Calculated properties

As measured, Co2Ge3O8 (ordered spinel, P4332) has a density of 5.51 g/cm³ (X-ray density). At the DFT (r2SCAN) level, Co₂Ge₃O₈ [Pmn2₁] shows a density of 5.77 g/cm³, an energy above competing phases of 31 meV/atom and a cohesive energy of 4.97 eV/atom.

According to r²SCAN+rVV10, Li₂SrBr₄ [Pnma] has a density of 4.01 g/cm³, an energy above competing phases of 27 meV/atom and a cohesive energy of 3.60 eV/atom.

At the r²SCAN+U level, La2MgMoO6 [P-1] shows a density of 6.47 g/cm³ and an energy above competing phases of -6 meV/atom.

According to DFT (r2SCAN), Ce₃Pt₈Au [R3m] has a density of 15.91 g/cm³, an energy above competing phases of -28 meV/atom, a cohesive energy of 6.07 eV/atom and a states at Fermi level of 0.98 per eV per atom.

According to r²SCAN+rVV10, BaAsF [Cmcm] has a density of 5.42 g/cm³, an energy above competing phases of -20 meV/atom, a cohesive energy of 4.68 eV/atom and a states at Fermi level of 0.18 per eV per atom.

At the DFT (r2SCAN) level, Sc5SbS4 [Immm] shows a density of 4.10 g/cm³, an energy above competing phases of 81 meV/atom, a cohesive energy of 5.30 eV/atom and a states at Fermi level of 0.50 per eV per atom.

At the r²SCAN+U level, GdCrF₆ [R-3] shows a density of 4.41 g/cm³ and an energy above competing phases of 60 meV/atom.

At the DFT (r2SCAN) level, FeCoP [Pnma] shows a density of 7.51 g/cm³, an energy above competing phases of -30 meV/atom and a cohesive energy of 4.68 eV/atom.